DFT results

At the r2SCAN level, orthorhombic AuLa2Mg4Pd in #38 shows an a of 8.266 angstrom, a length of lattice vector b of 4.471 angstrom and a lattice parameter c of 10.51 angstrom.

At the r2SCAN level, Cd_{Ca} in cubic Ca3NTl in #221 (1/24 substitution) shows an a of 4.899 angstrom, an average bond length at the dopant site (2 nearest neighbors) of 2.469 angstrom and a lattice volume change on a per-atom basis of -1.065 %.

According to r2SCAN, Ta_{Nb} (site 2 of 2) in monoclinic CN7Nb3Ti5 in #8 (1/6 substitution) has an a of 6.085 angstrom, a length of lattice vector b of 8.646 angstrom, a lattice parameter c of 6.109 angstrom, an average bond length at the dopant site (6 nearest neighbors) of 2.159 angstrom and a lattice volume change on a per-atom basis of -0.068 %.

According to r2SCAN, orthorhombic AsGa4In3P6 in #44 has an a of 3.997 angstrom, a length of lattice vector b of 4.004 angstrom and a lattice parameter c of 40.00 angstrom.

At the r2SCAN level, Zr_{Ta} in tetragonal TaW7 in #123 (1/4 substitution) shows an a of 4.506 angstrom, a lattice parameter c of 6.379 angstrom, an average bond length at the dopant site (8 nearest neighbors) of 2.793 angstrom and a lattice volume change on a per-atom basis of 0.505 %.

According to r2SCAN, Pd_{Cu} in cubic Al8Cu3Ru in #221 (1/6 substitution) has an a of 5.796 angstrom, an average bond length at the dopant site (8 nearest neighbors) of 2.557 angstrom and a lattice volume change on a per-atom basis of 0.960 %.

At the r2SCAN level, Ca_{Ag} in trigonal AgAlS2 in #156 (Ca doping level: 11.1%) shows an a of 3.526 angstrom, a lattice parameter c of 7.006 angstrom, an average bond length at the dopant site (4 nearest neighbors) of 2.681 angstrom and a lattice volume change on a per-atom basis of 3.102 %.

At the r2SCAN level, tetragonal AlAu5Mn in #123 shows an a of 4.203 angstrom and a lattice parameter c of 6.991 angstrom.

At the r2SCAN level, tetragonal Cu3Sc3Se8Si in #81 shows an a of 5.764 angstrom, a lattice parameter c of 11.13 angstrom, a theoretical density of 4.422 g/cm^3, a mean distance to the closest neighbouring atom of 2.417 angstrom and a mean bond length at the Sc site for 4-fold coordination of 2.580 angstrom.

At the r2SCAN level, Cd_{In} in tetragonal As3GaIn2 in #119 (Cd doping level: 10%) shows an a of 4.204 angstrom, a lattice parameter c of 17.97 angstrom, an average bond length at the dopant site (4 nearest neighbors) of 2.618 angstrom and a lattice volume change on a per-atom basis of -0.198 %.

At the HSE06 level, Fe_{Mg} in alpha-Mg3N2 (1/24 substitution) shows an a of 9.912 angstrom, an average bond length at the dopant site (4 nearest neighbors) of 2.153 angstrom and a lattice volume change on a per-atom basis of -0.202 %.

According to r2SCAN, Li_{Mg} (site 2 of 2) in monoclinic Mg2O4SnZn in #6 (Li doping level: 6.25%) has an a of 5.466 angstrom, a length of lattice vector b of 3.327 angstrom, a lattice parameter c of 5.926 angstrom, an average bond length at the dopant site (4 nearest neighbors) of 2.071 angstrom and a lattice volume change on a per-atom basis of 0.005 %.

At the r2SCAN level, Sb_{Sn} (6-fold site) in trigonal As2Se6Sn3 in #147 (1/9 substitution) shows an a of 7.287 angstrom, a lattice parameter c of 6.770 angstrom, an average bond length at the dopant site (6 nearest neighbors) of 2.879 angstrom and a lattice volume change on a per-atom basis of -0.789 %.

At the HSE06 level, monoclinic CaO7Ti2Zr in #5 shows an a of 6.674 angstrom, a length of lattice vector b of 9.125 angstrom and a lattice parameter c of 5.153 angstrom.

According to r2SCAN, tetragonal PtSi2Ti2 in #127 has an a of 6.196 angstrom, a lattice parameter c of 3.826 angstrom, a theoretical density of 7.845 g/cm^3, a mean distance to the closest neighbouring atom of 2.449 angstrom and a mean bond length at the Si site for 9-fold coordination of 2.561 angstrom.

According to PBEsol, monoclinic Ca3Co4Ga2 in #12 has an a of 10.32 angstrom, a length of lattice vector b of 4.087 angstrom, a lattice parameter c of 7.976 angstrom, a theoretical density of 5.052 g/cm^3, a mean distance to the closest neighbouring atom of 2.534 angstrom and a conventional unit-cell parameter β of 104.5 °.

At the r2SCAN level, Ag_{Pd} (site 2 of 5) in tetragonal AuBi3Pd12 in #123 (1/24 substitution) shows an a of 4.104 angstrom, a lattice parameter c of 16.07 angstrom, an average bond length at the dopant site (12 nearest neighbors) of 2.893 angstrom and a lattice volume change on a per-atom basis of 0.672 %.

At the r2SCAN level, Cu_{Pt} in tetragonal AuPt2Sc3 in #123 (1/8 substitution) shows an a of 3.294 angstrom, a lattice parameter c of 10.07 angstrom, an average bond length at the dopant site (8 nearest neighbors) of 2.840 angstrom and a lattice volume change on a per-atom basis of -0.359 %.

According to r2SCAN, Al substituting for Zr in Zr2Si in I4/mcm (1 in 16) has an a of 6.616 angstrom, a lattice parameter c of 5.261 angstrom, an average bond length at the dopant site (15 nearest neighbors) of 3.208 angstrom and a lattice volume change on a per-atom basis of -1.063 %.

At the HSE06 level, Mo_{Ti} in LiNbO3-type MgO3Ti (1/8 substitution) shows an a of 5.070 angstrom, a lattice parameter c of 13.75 angstrom, an average bond length at the dopant site (3 nearest neighbors) of 1.975 angstrom and a lattice volume change on a per-atom basis of 0.786 %.

According to HSE06, orthorhombic Mg2N4SiTi in #31 has an a of 6.364 angstrom, a length of lattice vector b of 5.683 angstrom, a lattice parameter c of 5.044 angstrom, a theoretical density of 3.288 g/cm^3, a mean distance to the closest neighbouring atom of 1.840 angstrom and a mean bond length at the Si site for 4-fold coordination of 1.758 angstrom.

According to r2SCAN, In_{Si} (next to 1 Si and 3 Sn) in rhombohedral GeSi2Sn in #166 (1/16 substitution) has an a of 4.093 angstrom, a lattice parameter c of 40.76 angstrom, an average bond length at the dopant site (4 nearest neighbors) of 2.652 angstrom and a lattice volume change on a per-atom basis of 1.482 %.

At the r2SCAN level, Au3SnSb2 in I4/mmm shows an a of 4.008 angstrom, a lattice parameter c of 17.39 angstrom, a theoretical density of 11.33 g/cm^3, a mean distance to the closest neighbouring atom of 2.794 angstrom and a shortest nearest-neighbor distance of 2.749 angstrom.

Measurements on LiO3Re (R3c) find a = 5.092, c = 13.403 Å (LiNbO3 type, neutron powder diffraction). According to r2SCAN, rhombohedral LiO3Re in #161 has an a of 5.065 angstrom and a lattice parameter c of 13.47 angstrom.

At the r2SCAN+rVV10 level, trigonal Hf2S10TiV2 in #164 shows an a of 3.462 angstrom and a lattice parameter c of 28.65 angstrom.

At the r2SCAN level, Cu_{Pd} (5-fold site) in orthorhombic LaPPd2Sb in #67 (1/12 substitution) shows an a of 6.394 angstrom, a length of lattice vector b of 6.394 angstrom, a lattice parameter c of 9.997 angstrom, an average bond length at the dopant site (5 nearest neighbors) of 2.455 angstrom and a lattice volume change on a per-atom basis of -0.500 %.

According to HSE06, monoclinic Ba4PS7Te2 in #8 (pair arrangement: intermediate) has an a of 14.49 angstrom, a length of lattice vector b of 13.35 angstrom, a lattice parameter c of 9.519 angstrom and a shortest P–P distance of 4.260 angstrom.

According to PBEsol, Er substituting for Bi in Bi2Si3O9 in P63/m (1 in 4) has an a of 6.704 angstrom, a lattice parameter c of 9.752 angstrom, an average bond length at the dopant site (3 nearest neighbors) of 2.158 angstrom and a lattice volume change on a per-atom basis of -1.321 %.

At the r2SCAN level, triclinic Al5InP4Sb2 in #1 shows an a of 4.066 angstrom, a length of lattice vector b of 8.175 angstrom and a lattice parameter c of 9.121 angstrom.

According to r2SCAN, Ti_{Zr} in tetragonal Ge2NiZr in #129 (1/8 substitution) has an a of 3.790 angstrom, a lattice parameter c of 8.893 angstrom, an average bond length at the dopant site (12 nearest neighbors) of 2.852 angstrom and a lattice volume change on a per-atom basis of -1.200 %.

According to r2SCAN, Cs substituting for Ba in BaRhCu2 in R3m (1 in 8) has an a of 4.312 angstrom, a lattice parameter c of 16.42 angstrom, an average bond length at the dopant site (2 nearest neighbors) of 3.097 angstrom and a lattice volume change on a per-atom basis of 1.193 %.

At the r2SCAN level, orthorhombic Ga3Pt4SiY2 in #21 shows an a of 5.861 angstrom, a length of lattice vector b of 5.862 angstrom and a lattice parameter c of 10.46 angstrom.